- SrInAlSe$_4$ (strontium indium aluminum selenide) (P4/nbm): r²SCAN+rVV10 modulus of rigidity 19 GPa, Young's modulus E 48 GPa
- Mg$_3$MoN$_4$ (magnesium molybdenum nitride) (Pmn2$_1$): r²SCAN+rVV10 modulus of rigidity 59 GPa, Young's modulus E 153 GPa
- LaNi$_2$PtB (lanthanum nickel platinum boride) (Imma): r2SCAN modulus of rigidity 53 GPa, Young's modulus E 142 GPa
- CaBi6O4(PO4)4 (P-1): r2SCAN modulus of rigidity 41 GPa, Young's modulus E 102 GPa